Calculated properties

compound & space group & functional & result \\
\hline
Ti2Zn3Si & Cmcm & PBEsol & volumetric mass density 6.22 g/cm^3; density of states at the Fermi level 0.45 per eV per atom \\
CaCoC & P42/mmc & r2SCAN & maximum local magnetic moment 1.66 μ_B; saturation magnetisation μ_0M_s 0.00 T; magnitude of the spin polarization at the Fermi level 0.00 %; lowest energy among non-FM spin configurations, referenced to FM -131 meV per magnetic atom \\
Sr$_{3}$GaO$_{2}$ & C2/m, no. 12 & r2SCAN & calculated band gap 0.00 eV \\
chlorine pentafluoride & Pnma, no. 62 & r2SCAN & volumetric mass density 2.34 g/cm^3; energy above the convex hull of competing phases 7 meV per atom; atomization energy per atom 1.61 eV atom⁻¹ \\